Simulation summary

Compound	System	Functional	Remark	Result
Si2Cl6* dissociation to 2 SiCl3* on the Si-terminated (112) surface of tetragonal MoSi2 with 4.8 Br adatoms per nm²	surface cell area 1.24 nm²	RPBE//rev-vdW-DF2	the surface itself rearranges; the layer rearranges into a higher form than its reference, and a lower one may exist; the barrier may be too low, as DFT didn't follow the whole path; DFT didn't follow the whole path	E_TS relative to the gas-phase reactant 4.96 eV
the reaction Rh(Me-amd)(CO)2* → Rh(Me-amd)(CO)* + CO* on Rh(111) precovered with 23.5 B per nm²	1.57 nm² cell, Me-amd: N,N'-dimethylacetamidinate	optB88-vdW//rev-vdW-DF2	the same calculation in rev-vdW-DF2 missed its lab check on clean surfaces' barriers; the layer has a lower arrangement that the search missed; the surface itself rearranges; the search may have missed a lower arrangement of the layer	E_TS relative to the gas-phase reactant -1.30 eV; ΔE_TS relative to the clean surface (gas-phase reference for both) 1.99 eV
the reaction HCOOH* → COOH* + H* on Ru(0001) precovered with 1.3 dmpd per nm²	1.59 nm² cell, dmpd: 2,4-dimethylpentadienyl	RPBE//rev-vdW-DF2	the saddle has no imaginary mode on a rigid slab; any barrier to entering the layer is left out	E_TS relative to the gas-phase reactant 0.44 eV
reaction Ir(hfac)(CO)2* → Ir(CF3C(O)CC(CF3)O)(CO)2* + H* on Ir(111) precovered with 23.0 B per nm²	1.61 nm² cell, hfac: hexafluoroacetylacetonate	r²SCAN+rVV10//rev-vdW-DF2	the same calculation in rev-vdW-DF2 missed its lab check on clean surfaces' barriers; the layer has a lower arrangement that the search missed; the surface itself rearranges; the layer rearranges into a higher form than its reference, and a lower one may exist; the search may have missed a lower arrangement of the layer	E_TS relative to the gas-phase reactant -2.02 eV; ΔE_TS relative to the clean surface (gas-phase reference for both) 0.55 eV
surface reaction CH3CH2I* → CH2CH2I* + H* on the (110) face of molybdenum with 1.1 preadsorbed C6H5CH3 per nm²	surface cell area 1.75 nm²	RPBE//rev-vdW-DF2	the path may rise further; any barrier to entering the layer is left out; only an estimate, as no saddle converged; further bonds break past the saddle; the top lies below the separated reactants or products	E_TS relative to the gas-phase reactant -0.05 eV
surface step CpAlH2(a) → CpAlH(a) + H(a) on a RuAl(110) slab terminated by both Al and Ru	-	optB88-vdW//rev-vdW-DF2	the same calculation in rev-vdW-DF2 missed its lab check; the top lies below the separated reactants or products	E_TS relative to the gas-phase reactant -3.98 eV
AlH(CH3)2(ad) → Al(CH3)2(ad) + H(ad) on Al/Rh-terminated RhAl(110) precovered with 15.8 × 10¹⁴ Rh atoms/cm²	surface cell area 1.01 nm²	r²SCAN+rVV10//rev-vdW-DF2	the same calculation in rev-vdW-DF2 missed its lab check on clean surfaces' barriers; the top lies below the separated reactants or products	E_TS relative to the gas-phase reactant -3.54 eV
the reaction Si3H8* → SiH3SiHSiH3* + H* on Si-terminated Mo3Si(110) precovered with 3.7 PF3 per nm²	1.35 nm² cell	RPBE//rev-vdW-DF2	the barrier may be too high, as the path starts above the reactants' lowest state; the layer rearranges into a higher form than its reference, and a lower one may exist	E_TS relative to the gas-phase reactant 1.45 eV; ΔE_TS relative to the clean surface (gas-phase reference for both) 1.87 eV
reaction Co(Me-amd)2* → Co(CH3NC(CH2)NCH3)(Me-amd)* + H* on Si-terminated CoSi2(111) precovered with 2.7 N(CH3)2 per nm²	1.49 nm² cell, Me-amd: N,N'-dimethylacetamidinate	optB88-vdW//rev-vdW-DF2	the same calculation in rev-vdW-DF2 missed its lab check on clean surfaces' barriers	E_TS relative to the gas-phase reactant -2.35 eV; ΔE_TS relative to the clean surface (gas-phase reference for both) 0.93 eV
reaction Co(Me-amd)2* → Co(CH3NC(CH3)NCH2)(Me-amd)* + H* on Co/Si-terminated CoSi(100) precovered with 3.8 I per nm²	1.56 nm² cell, Me-amd: N,N'-dimethylacetamidinate	rev-vdW-DF2	this method missed its lab check on clean surfaces' barriers; the barrier may be far too high, as the path may not begin at the reactant's lowest pose; the search may have missed a lower arrangement of the layer; any barrier to entering the layer is left out	E_TS relative to the gas-phase reactant -2.75 eV
reaction SiH2I2* → SiHI2* + H* on Si-terminated NiSi2(111) precovered with 7.8 CO per nm²	surface cell area 1.15 nm²	rev-vdW-DF2	this method missed its lab check on clean surfaces' barriers; the layer has a lower arrangement that the search missed; the surface itself rearranges; counts from the reactant's rearranged layer; the top may be too high, as its layer is in a higher form than the reactant's; the layer is metastable	E_TS relative to the gas-phase reactant 0.49 eV
*AlH(CH3)2 → *AlH(CH3) + *CH3 on NiAl(110) (Al/Ni-terminated, Ni precoverage 22.4 nm⁻²)	surface cell area 0.94 nm²	r²SCAN+rVV10//rev-vdW-DF2	the same calculation in rev-vdW-DF2 missed its lab check on clean surfaces' barriers; the surface itself rearranges; may include the slab's own magnetism	E_TS relative to the gas-phase reactant -2.76 eV; ΔE_TS relative to the clean surface (gas-phase reference for both) -0.99 eV
reaction Cu(P(CH3)3)(acac)* → Cu(P(CH3)3)* + acac* on Al-terminated θ-CuAl2(001) precovered with 1.6 acac per nm²	1.83 nm² cell, acac: acetylacetonate	optB88-vdW//rev-vdW-DF2	the same calculation in rev-vdW-DF2 missed its lab check on clean surfaces' barriers; the layer rearranges into a higher form than its reference, and a lower one may exist; any barrier to entering the layer is left out; only an estimate, as no saddle converged	E_TS relative to the gas-phase reactant -3.86 eV
the reaction Ni(Me-amd)2* → Ni(Me-amd)* + Me-amd* on Ni/Si-terminated NiSi(111) precovered with 2.6 Si per nm²	1.54 nm² cell, Me-amd: N,N'-dimethylacetamidinate	optB88-vdW//rev-vdW-DF2	the same calculation in rev-vdW-DF2 missed its lab check on clean surfaces' barriers	E_TS relative to the gas-phase reactant -4.36 eV; ΔE_TS relative to the clean surface (gas-phase reference for both) 0.40 eV